DFT results

compound; space group; case; theory; remark; result
cubic Cu₃V; Pm-3m; -; MACE-MPA-0 (machine-learned potential); -; "longitudinal speed of sound in a polycrystal 4.797 km/s; transverse speed of sound in a polycrystal 2.339 km/s; elastic Debye temperature 334.8 K"
monoclinic C₁₀H₂₄P₂O₄; C2/m; -; LDA; -; theoretical band gap 3.27 eV
trigonal GeP; P-3m1; -; r2SCAN+D3(BJ); doubtful: it relaxed to a cell whose proportions differ from the given one's by over 8%; "elastic constant C44 15.91 GPa; Poisson's ratio (Hill average) 0.193"
tetragonal BiPSb₂; I-42d; -; PET-OMAD-S (machine-learned potential); without LO-TO splitting; highest zone-center phonon 169 cm-1
orthorhombic BiO₄Sc; Cmmm; at 6 GPa; PBEsol; -; hole mass (harmonic mean over directions) 1.542 m_e
monoclinic Ag₂FeO₄Zn; P2/m; spins parallel; r2SCAN; doubtful; volume 11.8 Å³/atom
orthorhombic Nb₂PbSn₃; Fdd2; -; HSE06; -; density of states within about 0.4 eV of the Fermi level 0.419 states/eV per atom
trigonal AsGaIn₅Sb₅; P3m1; -; PET-OMAD-S (machine-learned potential); -; "elastic constant C44 19.45 GPa; Poisson's ratio (Hill average) 0.289; Vickers hardness (empirical estimate) 3.322 GPa; longitudinal speed of sound in a polycrystal 3.620 km/s; transverse speed of sound in a polycrystal 1.973 km/s; elastic Debye temperature 205.3 K"
hexagonal AsCu₂Mg₂P; P-6m2; -; PBEsol; -; "reflectance at 589 nm 48.24 %; refractive index at 589 nm 3.929; extinction coefficient at 589 nm 2.463; refractive index at 193 nm 1.342; extinction coefficient at 193 nm 2.285"
NiNb2O6; P-421m; -; N12; -; magnetic moment 0.22 μB/atom
trigonal HfS₃TeV; P3m1; +3% biaxial strain in the (0001) plane; rev-vdW-DF2; -; "density of states within about 0.2 eV of the Fermi level 0.454 states/eV per atom; spin polarisation near the Fermi level 75.85 %; largest spin moment on one atom 1.255 μB; energy relative to the unstrained cell 15.14 meV/atom; mean in-plane stress, positive in tension 3.579 GPa"
orthorhombic Ag₂BaMg₂Sr; Cmmm; -; PET-MAD-S 1.6 (machine-learned potential); -; volume 29.7 Å³/atom
Cs2PbF6; Fm-3m; -; SevenNet-l3i5 (machine-learned potential); -; "shear modulus (Hill average) 4.75 GPa; Young's modulus (Hill average) 12.73 GPa; elastic constant C11 19.17 GPa; elastic constant C12 10.40 GPa; elastic constant C44 5.01 GPa; Poisson's ratio (Hill average) 0.341"
InSiTe₃; -; 2D slab, +1.5% biaxial strain in its plane; LDA; -; electron effective mass 0.29 m_e
tetragonal Hg₄Se₂Te₃Zn; I-4m2; -1% biaxial strain in the (001) plane; PBEsol; -; volume 30.8 Å³/atom
Fe2Ni12GaSn; I4/mmm; -; MS-B86bl; -; magnetic moment 0.76 μB/atom